Simulation summary

Task: estimate the B3LYP-D4/C-PCM result for the first intermediate of Si–O bond scission in Si(OH)₂F-OSi(OH)₃ (SiO₂ cluster model) by aqueous HF₂⁻ (3 further explicit waters, etchant at 1 mol/L, associative path; at this point: adduct).
Answer: Si–O(leaving group) distance 1.664 Å

Q: What does r2SCAN meta-GGA give for B-substituted wurtzite Ga₀.₇₅Sc₀.₂₅N (16.7% cation-site substitution) (unstressed single-domain crystal, disorder represented by a single Ga₂₈Sc₁₂B₈N₄₈ quasirandom cell) (remark: not checked against measurements)?
A: The stiffness matrix element C11 is 303 GPa, the stiffness matrix element C12 is 143 GPa, the stiffness matrix element C13 is 124 GPa, the stiffness matrix element C33 is 271 GPa and the stiffness matrix element C44 is 84 GPa.

Task: estimate the rev-vdW-DF2 result for CH₂OH* → CHOH* + H* on Mo(321).
Answer: dTS(C-H), breaking bond 1.53 Å, ν_imag of the transition state (magnitude, slab frozen) 933 cm^-1, net Bader charge of the adsorbate at the transition state -0.84 e and ZPE(TS) − ZPE(reactant state) -0.16 eV

Task: estimate the r2SCAN meta-GGA result for crystalline SiGe (F-43m) containing 6.25 Al_Si impurities per hundred Si sites (1.5×10²¹ cm⁻³) (ordered alloy, periodic dopants in charge state q = 0, undoped lattice parameters from r2SCAN, w/o SOC) (remark: not checked against measurements).
Answer: Ec(L) − E_CBM in the undoped host 0.421 eV and doping-induced shift of the L valley relative to the conduction band edge 0.064 eV

Q: What does rev-vdW-DF2 give for atomic H adsorbed on bare cubic TaN(100), distorted (coverage of 0.65 × 10¹⁴ cm⁻²) (remark: the same calculation in r2SCAN+rVV10 missed its lab check; distant slab atoms move, so it may depend on the cell's size; the thin slab distorts; the surface is metastable, as it has a lower form)?
A: The binding energy to the surface (negative if bound) is -2.89 eV and the E_ads (vs. ½ H₂) is -0.45 eV.

Task: estimate the transition-state theory with Eckart tunneling on ωB97M-V//ωB97X-D3(BJ) (ωB97X-V for some structures) result for the gas-phase reaction MoOF4 + cyclo[OSiH2OSiH2OSiH2OSiH2] → MoO(OSiH2OSiH2OSiH2OSiH2F)F3 (second reactant: a molecular model of a siloxane ring of four Si; surface modeled: silica) (remark: not checked against measurements).
Answer: log10 per-collision reaction probability (HPL, 100 °C) -8.4, log10 per-collision reaction probability (HPL, 200 °C) -7.8, log10 per-collision reaction probability (HPL, 300 °C) -7.4 and log10 per-collision reaction probability (HPL, 400 °C) -7.1

Q: What does PBEsol ΔSCF on r2SCAN+rVV10 geometries give for a surface Hf atom (bonded to 6 O, and to N of the adsorbate; 3.2 Å below the adsorbate-free surface's top heavy atom) beside intact adsorbed pyridine on a-HfO₂ functionalized with OH at 6.7 groups/nm² (coverage 0.84 × 10¹⁴ cm⁻²) (remark: its lab check passed, but had no case like this; one small patch, and a learned potential made the glass; its calibration, in a metal, may not carry over; less sure for a transition metal in a compound)?
A: The Hf 4f7/2 BE (vs. E_vac of the adsorbate-free surface, one-point calibration to experiment) is 20.42 eV.

Q: What does RPBE//PBE0-D3(BJ) give for the gas-phase reaction RhCl(CO)2 → Rh(CO)2 + Cl (remark: not checked against measurements)?
A: The ΔrH(298 K) is 340.9 kJ mol⁻¹.